silicon dioxide in Ama2, #40, +2% biaxial strain in the (100) plane, other dimensions held; MACE-MPA-0 (machine-learned potential); energy difference ΔE with respect to the unstrained lattice: 2.557 meV per atom; avg. in-plane stress (+ = tension): 1.333 GPa
Ba2TiSnO6 in P4/mmm, #123, +4.5% biaxial strain in the (001) plane; PET-OMat-S (machine-learned potential); energy difference ΔE with respect to the unstrained lattice: 43.24 meV per atom; avg. in-plane stress (+ = tension): 10.14 GPa